Computed values

O on Se's site in free-standing monolayer SnSe (puckered) / rev-vdW-DF2 (remark: a lower bound, as the guest's own compounds aren't counted; not checked against measurements) / neutral-state formation energy, Sn-rich, relative to O2 gas for O: -2.07 eV / neutral-state formation energy, Se-rich, relative to O2 gas for O: -1.38 eV
the aqueous cleavage of the Hf-O bond of Hf(OH)3-OHf(OH)3 (a cluster model of HfO2) by OH⁻, 3 further explicit waters, etchant at 1 mol/L, hydrolysis / PBE0-D3(BJ)/SMD//B3LYP-D4 (remark: this method missed its lab check; the change with temperature is unreliable; the metal has fewer neighbors than in many solids, so may react far more easily than its film; the metal may hold too few waters; ωB97M-V's barriers on metals are below measured ones; forms with a further bridge, which can be much lower, were left out) / lg(k/s⁻¹) per bond from Eyring theory at 80 °C and c(etchant) = 1 mol/L: 5.5
P(NMe2)3 adsorbed on bare Cu(111), molecular adsorbate, areal density 1.14 nm⁻² / vdW-DF2 / d_min(P_ads-Cu_surf): 2.48 Å
rhodium diselenide (RhSe2) in Pnma, orthorhombic, r²SCAN geometry, b < c < a setting / r2SCAN+SOC + Boltzmann transport with a constant relaxation time (remark: the same calculation in r2SCAN missed its lab check on Hall coefficients for a constant mean free path; it has a gap, or nearly one, in some functional, so may be no metal) / normal Hall coefficient at 295 K (low field along a, negative for n-type conduction): -47.0 ×10⁻¹⁰ m³/C / ordinary Hall coefficient R0 at 295 K in a weak field parallel to b (negative for electron-like carriers): -113 ×10⁻¹⁰ m³/C / ordinary Hall resistivity per unit field ρH/B at 295 K for weak B along c (negative for electron-like conduction): -78.4 ×10⁻¹⁰ m³/C / directionally averaged low-field Hall coefficient R0 at T = 295 K: -79.5 ×10⁻¹⁰ m³/C